We ran r2SCAN+rVV10 on the reaction N-Ti(NH2)2(NMe2)* + NH3 → N-Ti(NH2)3* + HNMe2 (co-reactant's ligand exchange; following N-H* + Ti(NMe2)4 → N-Ti(NMe2)3* + HNMe2 and then N-Ti(NMe2)3* + NH3 → N-Ti(NH2)(NMe2)2* + HNMe2 and then N-Ti(NH2)(NMe2)2* + NH3 → N-Ti(NH2)2(NMe2)* + HNMe2; the grafted Ti is bonded to one NH of the surface) on β-Si3N4(0001) with 6.0 NH2 and 6.0 NH per nm² (1.50 nm² cell) (remark: charges from the smooth valence density) and found that its Bader charge of the reacting Ti atom at the transition state is 2.16 e and its Bader charge of the reacting H atom at the transition state is 0.50 e.
We ran r2SCAN+rVV10 on the etch step *TiF + HCl(g) → *TiF-Cl + H (on 1 O) (HCl splitting its H-Cl bond) on fluorinated rutile TiO2(110) (5.2 terminal F/nm², 5.2 bridging F/nm²) (1.15 nm² surface cell) (remark: sensitive to the slab's thickness; the surface is metastable, as it has a lower form) and found that its Bader charge of the reacting Ti atom at the transition state is 2.34 e, its Bader charge of the reacting O atom at the transition state is -1.22 e, its Bader charge of the reacting Cl atom at the transition state is -0.45 e and its Bader charge of the reacting H atom at the transition state is 0.49 e.
When the reaction MeOH → OMe* + H* (dissociative adsorption) on pristine TiN(100) surface (1.16 nm² surface cell) is calculated with r2SCAN+rVV10 (remark: its electronic state is in doubt), the Bader charge of the reacting Ti atom at the transition state is 1.84 e, the Bader charge of the reacting N atom at the transition state is -1.78 e, the Bader charge of the reacting O atom at the transition state is -1.20 e and the Bader charge of the reacting H atom at the transition state is 0.52 e.